Crystal & Symmetry & Method & Remark & Formation energy referenced to the C2/m phases of Ta$_2$Pd$_4$Hg$_3$ and Ta$_2$Pd$_4$Ag$_3$ [meV per atom] \\
\hline
Ta2Pd4Ag2Hg & Cm & mBEEF & doubtful: it includes the strain energy of another functional's geometry & -21.48 \\